Computed values

CaSn3Se4 (Cmmm)
functional: rev-vdW-DF2
calculated HOMO-LUMO energy gap ΔE_HL: 0.000 eV